Computed values

formula  space group  system  method  remark  result
Sc5Bi4Te  I4/m, #87  -  r2SCAN+rVV10  -  mass per unit volume 7.46 g/cm^3; ΔE vs. competing phases 8 meV per atom; crystal binding energy relative to isolated atoms 4.34 eV atom⁻¹; density of states at the Fermi level 0.29 per eV per atom
Pb3BiNiNb3O13  Cc, #9  -  DFT-r2SCAN  -  mass per unit volume 7.71 g/cm^3; ΔE vs. competing phases 24 meV per atom; crystal binding energy relative to isolated atoms 5.53 eV atom⁻¹
Mn2InO5  Pbam, #55  -  Boltzmann equation in r2SCAN+U  without scattering by spins  κ_lat anisotropy ratio (max/min) at 300 K from BTE calculations using r2SCAN with a Hubbard U correction 1.89; lattice thermal conductivity along the least conductive direction at 300 K (BTE, r2SCAN+U) 3.88 W/m·K; average lattice thermal conductivity at 300 K (r2SCAN+U) 5.45 W/m·K
(201) Sc4AsTe3 surface  Cmmm, #65  -  DFT-r2SCAN  -  WF 3.39 eV
Lu4Hf3O12  P-1  -  PBE0  -  computed E_gap 6.84 eV
CaZn2Al2Ge2  P-3m1, #164  -  phonons alone in r2SCAN, at 300 K  -  electron λ_mfp (300 K, r2SCAN) 28.3 nm
Ta3BC2  Cmcm, #63  -  DFT-r2SCAN  -  root-mean-square band velocity at E_F 6.51 10⁵ m/s; plasma frequency along the a axis 5.56 eV; plasma frequency ω_p along b 1.76 eV; plasma frequency along the c axis 5.10 eV
Ta6Ge6As5Se  P4mm, #99  -  a learned potential, on a structure that the potential relaxed and DFT didn't  -  volume after relaxation with a machine-learning interatomic potential instead of DFT 16.80 Å^3/atom; formation energy from a machine-learning potential on its own relaxed structure without DFT relaxation -0.440 eV atom⁻¹; MLP-predicted formation energy with respect to competing phases for a structure relaxed by the MLP only, without DFT 44 meV per atom
LiSc2O3  P-3m1, #164  -  DFT-r2SCAN  -  shear modulus 77 GPa; Young's modulus E 192 GPa
ScTiN2  R-3m  spin-orbit: if heavy  DFT-r2SCAN  -  r2SCAN resistivity of a square wire of width 8 nm at 300 K, including any spin-orbit correction 28.5 micro-ohm cm
WOF4  I4/m  (112) surface  r2SCAN+U+rVV10  -  specific surface energy 0.05 J/m2
ZnBeTe2  P-4m2, #115  -  DFT-r2SCAN  -  mass per unit volume 5.36 g/cm^3; ΔE vs. competing phases 19 meV per atom; crystal binding energy relative to isolated atoms 2.95 eV atom⁻¹
Cu2ZnHfTe4  P-42m  carriers: holes  PBEsol, with HSE06's band energies  -  full-matrix-element hole mobility along the axis where it is largest 350 cm2/V·s; μ_h ⊥ c (tetragonal, trigonal or hexagonal) 350 cm2/V·s; c-axis hole mobility (tetragonal, trigonal or hexagonal crystal) 96 cm2/V·s; weighted hole mobility μ(m*_DOS/m_e)^(3/2) 110 cm2/V·s; momentum scattering time of holes 77 fs; abs(S) at n_h = 10¹⁸ cm⁻³ (same model) 380 uV/K
LaCuSi3  I4mm  -  DFT-PBEsol  -  mean atomic volume 17.2 Å^3/atom
V3SbO10  P1, #1  -  r2SCAN+rVV10  -  K_0 132 GPa
Ga4Zr3O12  C2/m, #12  -  DFT-r2SCAN  -  mass per unit volume 5.30 g/cm^3; ΔE vs. competing phases 61 meV per atom; crystal binding energy relative to isolated atoms 6.07 eV atom⁻¹
Cu3Ge15O26  Pm, #6  wavelength: 555, thickness: 200  DFT-r2SCAN  -  smallest eigenvalue of the plasma frequency tensor 0.66 eV; ratio of the second-largest to the largest principal plasma energy 0.70; R(555 nm) 15 %; LSPR quality factor −ε′/ε″ (λ = 555 nm) 0.00; perceptual lightness L* 47; CIELAB red–green component 9
CoNi2Ga2Ge  Amm2  -  DFT-r2SCAN  -  ΔE vs. competing phases 15 meV per atom; density of states at the Fermi level 0.31 per eV per atom
Nb5Mo3  Im-3m, #229  spin-orbit: if heavy  DFT-r2SCAN  -  r2SCAN resistivity of a square wire of width 8 nm at 300 K, including any spin-orbit correction 16.5 micro-ohm cm
burnt lime  P6_3/mmc, #194  temperature: 300, grain: 20, mass of: O, mass: 24.0  Boltzmann equation in r2SCAN, with O's mass set to 24  -  relative coherence contribution to the lattice thermal conductivity at 300 K (BTE, r2SCAN, one element's mass changed) 0.39 %; 4-phonon to total scattering rate ratio τ_4ph⁻¹/τ_tot⁻¹ for heat-carrying modes with one element's mass rescaled (phonon BTE, r2SCAN, 300 K) 8.3 %; phonon MFP at 50% κ_L accumulation at 300 K from the r2SCAN BTE with the atomic mass of one element modified 64.4 nm; lattice thermal conductivity along the a axis at 300 K from the Boltzmann transport equation in r2SCAN with the atomic mass of one element changed 34.08 W/m·K; κ_l,b (300 K, BTE, r2SCAN, mass substitution on one element) 34.08 W/m·K; lattice thermal conductivity along the c axis at 300 K (BTE, r2SCAN, one element's mass modified) 66.77 W/m·K
Nb3VNi2  Fmm2, #42  -  DFT-r2SCAN  -  computed E_gap 0.00 eV
Cs2BeSnTe4  Fddd, #70  temperature: 300  r2SCAN+rVV10  -  lattice contribution to the thermal conductivity at 300 K, maximized over direction (Boltzmann equation, r2SCAN functional) 0.50 W/m·K; Tr(κ_L)/3 of the isotopically pure material at 300 K (BTE, r2SCAN functional) 0.32 W/m·K; four-phonon contribution to the total scattering rate of heat-carrying phonons at 300 K (BTE, r2SCAN) 19.2 %; MFP below which phonons contribute 50% of κ_lat at 300 K (r²SCAN, BTE) 3.0 nm; lattice thermal conductivity κ_a at 300 K from r2SCAN BTE calculations 0.50 W/m·K; lattice thermal conductivity along the b axis at 300 K (BTE, r2SCAN) 0.23 W/m·K
Sn16O31  Fmm2  -  DFT-HSE06  -  computed E_gap 2.08 eV
LiIn2GeSb  I2_12_12_1, #24  without spin polarization  DFT-r2SCAN  -  E_form -0.28 eV atom⁻¹